Simulation summary

| Crystal | Symmetry | Functional | Remark | Energy of mixing from In2GaTe3 and Al2GaTe3 in the C2/m structure [meV/atom] |
|---|---|---|---|---|
| monoclinic AlInGaTe₃ | No. 12 | r²SCAN | doubtful: the cell and its end members may not have kept one structure | 3.278 |